First-principles data

Compound  Space group  System  Functional  Calculated E$_{gap}$ [eV]  observed
tetragonal lithium tetraiodoaluminate (LiAlI$_{4}$)  No. 115  -  PBE0@PBE  1.60  -
monoclinic C4 Hf1 Ta3  No. 12  biaxial ε$_{∥}$ = -2%, (100) plane  DFT (r2SCAN)  0.00  -
Pb3ZrTi2O9  Cmmm  -  rev-vdW-DF2+U  2.58  -
tetragonal spinel ZnV$_{2}$O$_{4}$  -  -1.2% uniaxial deformation along [110]  DFT (LDA)  0.00  -
monoclinic N8 Si3 Zr3  No. 5  at p = 8 GPa  HSE06@PBE  2.77  -
rhombohedral ordered CdSe$_{0.5}$Te$_{0.5}$  No. 160  -  PBE0  1.73  -
trigonal Ag1 Au1 Sn2  No. 164  in the AuInSn$_{2}$ lattice  vdW-DF-cx  0.00  -
tetragonal ordered Fe$_{3}$Ge$_{0.5}$Si$_{0.5}$  No. 123  biaxial ε$_{∥}$ = -2%, (001) plane  DFT (PBE)  0.00  -
AuBr  P42/ncm  -  PBE+D3(BJ)  1.46  -
NaGaSeTe  P63mc  -  r2SCAN+D3(BJ)  0.00  -
zincblende gallium nitride  -  -  PBE0@PBE  3.66  band gap 3.3 eV (cubic)
BiInSb2Te6  -  sheet, +2.4% biaxial strain in its plane  DFT (PBEsol)  0.49  -